Simulation summary

When the (010) surface of WAlO4 (space group Cmmm) (13.3 Å film) is calculated with optB86b-vdW (remark: doubtful: it includes the strain energy of another functional's geometry), the surface energy is 1.10 J/m².
When the (100) surface of SnTe5 (space group P2/m) (5.5 Å film) is calculated with r²SCAN+D3(BJ)-ATM, the surface energy is 0.29 J/m².
We ran DFT (PBEsol) on the wolframite-type NbScO4 (110) surface (film thickness 11.0 Å) and found that its surface energy is 1.40 J/m².
We ran r2SCAN meta-GGA on the ordered In0.2Al0.8P0.6Sb0.4 (11-20) surface (space group No. 160) (film thickness 6.2 Å) and found that its surface energy is 0.73 J/m².
We ran vdW-DF3-opt2 on the ordered Hf0.5Zr0.5As0.5P0.5 (11-20) surface (space group No. 164) (film thickness 9.2 Å) (remark: doubtful: it includes the strain energy of another functional's geometry) and found that its surface energy is 1.95 J/m².
We ran sX-LDA on the (11-20) surface of AcTlSe2 (space group R-3m) (11.3 Å film) (remark: doubtful: it includes the strain energy of another functional's geometry) and found that its surface energy is 0.68 J/m².
We ran r2SCAN meta-GGA on the (100) surface of Nb2In5 (space group P4/mbm) (5.0 Å film) and found that its surface energy is 1.17 J/m².
When the Mo10Ta (110) surface (space group No. 12) (film thickness 12.4 Å) is calculated with PET-MAD-S 1.6 (machine-learned potential), the surface energy is 3.22 J/m².
When the RhCoAs2 (010) surface (space group No. 11) (film thickness 7.0 Å) is calculated with PET-OMat-S (machine-learned potential), the surface energy is 1.04 J/m².
We ran r2SCAN meta-GGA on the (11-20) surface of GaGeSb (space group R-3m) (8.4 Å film) and found that its surface energy is 0.71 J/m².
When the (001) surface of Pt5PdCu6 (space group P2/m) (6.5 Å film) is calculated with r2SCAN meta-GGA, the surface energy is 1.60 J/m².
When the GaInYN3 (001) surface (space group No. 4) (film thickness 10.6 Å) is calculated with HSE06 hybrid DFT, the surface energy is 1.48 J/m².
When the ZnLiKO2 (110) surface (space group No. 12) (film thickness 9.4 Å) is calculated with PBEsol+U (remark: doubtful: it includes the strain energy of another functional's geometry), the surface energy is 0.98 J/m².
We ran DFT-LDA on the NiCoSi4 (100) surface (space group No. 59) (film thickness 5.6 Å) (remark: doubtful: it includes the strain energy of another functional's geometry) and found that its surface energy is 1.99 J/m².
When the (11-20) surface of TaFeB4 (space group P6/mmm) (4.6 Å film) is calculated with HSE06 hybrid DFT (remark: doubtful: it includes the strain energy of another functional's geometry), the surface energy is 2.36 J/m².
We ran DFT (PBEsol) on the (110) surface of CrGeO4 (space group I41md) (8.8 Å film) and found that its surface energy is 1.15 J/m².
When the (100) surface of Y2Sc2Ge2N (space group I4/mmm) (10.6 Å film) is calculated with SOGGA (remark: doubtful: it includes the strain energy of another functional's geometry), the surface energy is 1.62 J/m².
When the corundum-type Ti2O3 (11-20) surface (space group No. 167) (film thickness 5.0 Å) is calculated with r²SCAN+D3(BJ), the surface energy is 1.73 J/m².
We ran r2SCAN meta-GGA on the (0001) surface of Au (space group R-3m) (7.1 Å film) and found that its surface energy is 0.83 J/m². In the lab, Au (Fm-3m) shows a mean surface energy of 1.35 J/m² (solid-vapor interface).
When the Co3Ti2Ge (10-10) surface (space group No. 194) (film thickness 12.5 Å) is calculated with SevenNet-0 (machine-learned potential), the surface energy is 2.03 J/m².
When the ordered Ba0.5Sr0.5F (11-20) surface (space group No. 166) (film thickness 4.4 Å) is calculated with DFT (PBEsol), the surface energy is 0.38 J/m².
When the NiSbAs (100) surface (space group No. 31) (film thickness 9.3 Å) is calculated with SCAN+rVV10 (remark: doubtful: it includes the strain energy of another functional's geometry), the surface energy is 1.21 J/m².
We ran HSE06 hybrid DFT on the (100) surface of YCo2Si2 (space group I4/mmm) (9.6 Å film) (remark: doubtful: it includes the strain energy of another functional's geometry) and found that its surface energy is 2.49 J/m².
We ran DFT (PBEsol) on the TiZrMgO5 (001) surface (space group No. 12) (film thickness 10.2 Å) and found that its surface energy is 1.61 J/m².